Simulation summary

SevenNet-l3i5 (machine-learned potential) run on (11-20) Pt3Ni surface in R-3m, film thickness 6.8 Å finished: specific surface energy = 1.61 J/m^2
HSE06 run on (100) Sr2HgAsSb surface in Cmc21, film thickness 4.6 Å finished: specific surface energy = 0.63 J/m^2
N12 run on (110) Ti2NbSn surface in Ama2, film thickness 10.7 Å (remark: doubtful: it includes the strain energy of another functional's geometry) finished: specific surface energy = 1.94 J/m^2
mBEEF run on (101) RaFAt surface in P4/nmm, film thickness 8.3 Å (remark: doubtful: it includes the strain energy of another functional's geometry) finished: specific surface energy = 0.30 J/m^2
PBEsol run on MoNiAs in P-62m, (10-10) surface, 20.6 Å film finished: specific surface energy = 2.05 J/m^2
r2SCAN+rVV10 run on Mg2ScPd in F-43m, (110) surface, 7.1 Å film (remark: doubtful: it includes the strain energy of another functional's geometry) finished: specific surface energy = 1.16 J/m^2
PET-OMAD-S (machine-learned potential) run on (11-20) CdIn4As4Se surface in R3m, film thickness 8.6 Å finished: specific surface energy = 0.48 J/m^2
PBEsol run on (110) Cu8As surface in I4/mmm, film thickness 10.8 Å finished: specific surface energy = 1.88 J/m^2
HISS run on (0001) Ba4Zn2In surface in R-3m, film thickness 9.3 Å (remark: doubtful: it includes the strain energy of another functional's geometry) finished: specific surface energy = 0.23 J/m^2
LDA run on (001) SnGeO4 surface in C2/m, film thickness 22.3 Å (remark: doubtful: it includes the strain energy of another functional's geometry) finished: specific surface energy = 0.74 J/m^2
PBEsol run on (110) Ti4AuZn surface in P4/mmm, film thickness 8.5 Å finished: specific surface energy = 2.12 J/m^2
PBEsol run on (100) TaPd surface in P4/nmm, film thickness 9.8 Å finished: specific surface energy = 2.78 J/m^2
HSEsol run on (100) HfNb2B4 surface in Immm, film thickness 7.9 Å (remark: doubtful: it includes the strain energy of another functional's geometry) finished: specific surface energy = 3.82 J/m^2
PBEsol run on (11-20) Y2RhZn6 surface in P-3m1, film thickness 11.1 Å finished: specific surface energy = 1.40 J/m^2
PBEsol run on (11-20) rhombohedral BaBiO3 surface in R-3, film thickness 12.4 Å finished: specific surface energy = 0.61 J/m^2
r2SCAN run on (100) BaPtGa3 surface in I4mm, film thickness 11.2 Å finished: specific surface energy = 0.87 J/m^2
PBEsol run on (001) monoclinic wolframite-type CuWO4 surface, film thickness 5.0 Å (remark: not the ground state) finished: specific surface energy = 0.73 J/m^2
PET-OMat-S (machine-learned potential) run on (11-20) Ga2BP3 surface in P3m1, film thickness 7.3 Å finished: specific surface energy = 0.55 J/m^2
LDA run on (110) Mg3PtAu2 surface in P4/mmm, film thickness 9.0 Å (remark: doubtful: it includes the strain energy of another functional's geometry) finished: specific surface energy = 1.19 J/m^2
HSE06 run on (001) Ca3VN3 surface in Cmcm, film thickness 12.5 Å finished: specific surface energy = 0.93 J/m^2
HISS run on (10-10) La3Pt2CuIn3 surface in P-62m, film thickness 20.0 Å (remark: doubtful: it includes the strain energy of another functional's geometry) finished: specific surface energy = 1.22 J/m^2
PET-MAD-S 1.6 (machine-learned potential) run on Cd2ZnSeTe2 in I-4m2, (100) surface, 11.0 Å film finished: specific surface energy = 0.33 J/m^2
HSE06 run on (001) AgAl surface in Fd-3m, film thickness 6.0 Å (remark: doubtful: it includes the strain energy of another functional's geometry) finished: specific surface energy = 0.99 J/m^2
HSE06 run on (001) AuCuSeS3 surface in P21/m, film thickness 22.9 Å finished: specific surface energy = 0.15 J/m^2